Calculated properties

Formula & Symmetry & System & Theory & Ionization potential (IP) [eV] \\
\hline
CaHgBr$_{2}$ & R$\bar{3}$m & (11$\bar{2}$0) face, 14.5 Å film & MS-PBEl & 4.7 \\
BaAu2Si & I41/amd & (110) surface, 3.8 Å film & PBEsol & 3.6 \\
Rb2PdO2 & Cmc21 & (010) surface, 16.8 Å film & PBEsol & 1.8 \\
SiP & R3m & sheet, 4 layers & HSE06+D3 & 5.6 \\